Calculated properties

## a-InGaZnO$_4$ model prepared by cooling at 270 K/ps, Zn atom (bonded to 5 O; 3.52 Å from the defect) at an O vacancy (charge 0; the missing O was bonded to 2 In and 2 Zn; nearest metals In at 1.4 Å, Zn at 2.0 Å, Zn at 2.0 Å, Zn at 3.3 Å and Ga at 3.3 Å)
r²SCAN results
remark: such values missed their lab check; a learned potential made the glass; the structure isn't a minimum in HSE06; includes a lasting rearrangement of the glass
nuclear quadrupole coupling constant C_Q of ⁶⁷Zn: -15.9 MHz
EFG tensor asymmetry: 0.70